First-principles data

MgV<sub>2</sub>ZrO<sub>6</sub> (R3), neutral F in an interstitial position, 40-atom host supercell, chemical potentials taken from the elemental phases by DFT-r2SCAN (remark: doubtful: the run may have ended in a false, metastable or unconverged electronic or spin state) => defect formation energy -2.19 eV
NbCl<sub>2</sub>BrI (Immm), neutral Cu in an interstitial position, simulation box of 30 atoms by rVV10 => total spin moment m<sub>s</sub> of the cell 1 μB, maximum local spin moment 0.173 μB
ScAlO3 perovskite (Pnma), Se substituting for Al, 1 in 8 by vdW-DF2 => total spin moment m<sub>s</sub> of the cell 1 μB, maximum local spin moment 0.427 μB
BaLaNO(010) (Pca2<sub>1</sub>), 8.6-Å-thick slab by r2SCAN+rVV10 => surface energy σ 0.54 J/m²